Formula; Case; Functional; Bader charge of the reacting Ru atom at the transition state [e]; Bader charge of the reacting C atom at the transition state [e]; Bader charge of the reacting H atom at the transition state [e]
bare Ru(0001); "reaction Ru(acac)2(CO)2 → C12H13O6Ru* + H* (by C-H scission; Ru(acac)2(CO)2 = bis(acetylacetonato)dicarbonylruthenium), 1.57 nm² cell"; r2SCAN+rVV10; 0.05; -0.10; -0.02